Calculated properties

gas-phase dissociative electron attachment e⁻ + La(iPr-fmd)2 → La(iPr-fmd)⁻ + iPr-fmd, iPr-fmd: N,N'-diisopropylformamidinato by B2GP-PLYP-D3(BJ)//ωB97X-D3(BJ) (remark: not checked against measurements; spin-contaminated) => 0 K thermochemical threshold energy 4.79 eV
gas-phase dissociative electron attachment e⁻ + VCl3(NMe2) → VCl3 + NMe2⁻ by ωB97M-V//ωB97X-D3(BJ) (remark: not checked against measurements) => 0 K thermochemical threshold energy 2.08 eV
the gas-phase dissociative electron attachment e⁻ + CoO(OH) → Co(OH) + O⁻ by B2GP-PLYP-D3(BJ)//ωB97X-D3(BJ) (remark: not checked against measurements) => 0 K thermochemical threshold energy 3.41 eV
gas-phase dissociative electron attachment e⁻ + Zr(OMe)4 → Zr(OMe)3⁻ + OCH3 by ωB97M-V//ωB97X-D3(BJ) (remark: not checked against measurements) => 0 K thermochemical threshold energy 4.56 eV
the gas-phase dissociative ionization e⁻ + MoMe3 → MoMe2⁺ + CH3 + 2 e⁻ by PBE0-D3(BJ)//ωB97X-D3(BJ) (remark: not checked against measurements) => 0 K thermochemical threshold energy 9.85 eV
gas-phase EI fragmentation AlCl₃(AsH₃) + e⁻ → [AlCl₂(AsH₃)]⁺ + Cl + 2e⁻ by PBE0-D3(BJ)//ωB97X-D3(BJ) (remark: not checked against measurements) => 0 K thermochemical threshold energy 11.44 eV
e + AsH$_2$(CF$_3$) → CF$_3$ + AsH$_2$+ + 2e (dissociative ionization, gas phase) by B2GP-PLYP-D3(BJ)//ωB97X-D3(BJ) (remark: not checked against measurements) => 0 K thermochemical threshold energy 11.98 eV
the gas-phase dissociative electron attachment e⁻ + InMe(iPr) → InMe + iPr⁻ by CCSD(T)//ωB97X-D3(BJ) (remark: not checked against measurements) => 0 K thermochemical threshold energy 0.94 eV
appearance of Cl⁺ from gaseous WSCl under electron impact (co-products: WS + 2 e⁻) by CCSD(T)//ωB97X-D3(BJ) (remark: not checked against measurements; a ground state's spin is unsure) => 0 K thermochemical threshold energy 17.48 eV
gas-phase ion-pair formation e⁻ + AuCl(PMe3) → AuCl⁻ + PMe3⁺ + e⁻ by ωB97M-V//ωB97X-D3(BJ) (remark: not checked against measurements) => 0 K thermochemical threshold energy 8.75 eV
gas-phase dissociative electron attachment e⁻ + tBuI → tBu + I⁻, parent molecule: tert-butyl iodide by CCSD(T)//ωB97X-D3(BJ) (remark: not checked against measurements) => 0 K thermochemical threshold energy -0.64 eV
dipolar dissociation (DD) channel e⁻ + ClO$_2$F → F⁻ + [ClO$_2$]⁺ + e⁻ (gas phase) by CCSD(T)//ωB97X-D3(BJ) (remark: not checked against measurements) => 0 K thermochemical threshold energy 9.10 eV
gas-phase ion-pair formation e⁻ + ZrCl3(Me-amd) → ZrCl2(Me-amd)⁺ + Cl⁻ + e⁻, Me-amd: N,N'-dimethylacetamidinato by r²SCAN-D4//ωB97X-D3(BJ) (remark: not checked against measurements) => 0 K thermochemical threshold energy 7.03 eV
gas-phase dissociative electron attachment e⁻ + Rh(thd)(CO) → Rh(thd)⁻ + CO, thd: 2,2,6,6-tetramethyl-3,5-heptanedionato by r²SCAN-D4//ωB97X-D3(BJ) (remark: not checked against measurements; a ground state's spin is unsure) => 0 K thermochemical threshold energy 1.88 eV
dipolar dissociation (DD) channel e⁻ + SiOFBr → F⁻ + [SiOBr]⁺ + e⁻ (gas phase) by B2GP-PLYP-D3(BJ)//ωB97X-D3(BJ) (remark: not checked against measurements) => 0 K thermochemical threshold energy 11.65 eV
gas-phase dissociative ionization e⁻ + Ir(Me-amd)(C2H4) → Ir(Me-amd)⁺ + C2H4 + 2 e⁻, Me-amd: N,N'-dimethylacetamidinato by ωB97M-V//ωB97X-D3(BJ) (remark: not checked against measurements) => 0 K thermochemical threshold energy 8.58 eV
gas-phase ion-pair formation e⁻ + AlMe(Me-amd) → Al(Me-amd)⁺ + CH3⁻ + e⁻, Me-amd: N,N'-dimethylacetamidinato by CCSD(T)//ωB97X-D3(BJ) (remark: not checked against measurements) => 0 K thermochemical threshold energy 8.58 eV
electron-attachment-induced fragmentation of vapor-phase NO$_3$ into NO$_2$⁻ and neutral O, parent molecule: the neutral radical of the nitrato ligand by r²SCAN-D4//ωB97X-D3(BJ) (remark: not checked against measurements) => 0 K thermochemical threshold energy 0.55 eV
gas-phase dissociative electron attachment e⁻ + GeMe2(SiH3) → GeMe2⁻ + SiH3 by CCSD(T)//ωB97X-D3(BJ) (remark: not checked against measurements) => 0 K thermochemical threshold energy 1.37 eV
the gas-phase dissociative ionization e⁻ + BaI → Ba + I⁺ + 2 e⁻ by PBE0-D3(BJ)//ωB97X-D3(BJ) (remark: not checked against measurements; the neutral has a lower form) => 0 K thermochemical threshold energy 13.77 eV
the gas-phase dissociative ionization e⁻ + Ti(SH)2 → Ti(SH) + SH⁺ + 2 e⁻ by B2GP-PLYP-D3(BJ)//ωB97X-D3(BJ) (remark: not checked against measurements) => 0 K thermochemical threshold energy 14.06 eV
gas-phase dissociative ionization e⁻ + OsMe2 → OsMe + CH3⁺ + 2 e⁻ by CCSD(T)//ωB97X-D3(BJ) (remark: not checked against measurements) => 0 K thermochemical threshold energy 12.44 eV
gas-phase dissociative electron attachment e⁻ + GeH3(SiMe3) → GeH3⁻ + SiMe3 by B2GP-PLYP-D3(BJ)//ωB97X-D3(BJ) (remark: not checked against measurements) => 0 K thermochemical threshold energy 1.74 eV
the gas-phase dissociative ionization e⁻ + Ti(OEt)2 → Ti(OEt) + OEt⁺ (rearranged) + 2 e⁻ by ωB97M-V//ωB97X-D3(BJ) (remark: not checked against measurements; a ground state's spin is unsure) => 0 K thermochemical threshold energy 11.13 eV